Computed values

amorphous Al2O3 with 7.2 OH per nm², Mo(CO)6 adsorbed on a full inhibitor layer of aniline (bound by aniline + OH* → C6H6N* + H2O; 4.5 per nm²), 1.11 nm² cell, gas at 10 Pa
functional: transition-state theory on r²SCAN+rVV10
remark: not checked against measurements; one patch of a glass that a learned potential made; the slab has a lower form; with estimated vibrations
base-10 logarithm of the equilibrium fractional coverage of the intact adsorbate at 250 °C, without reactions: -10.0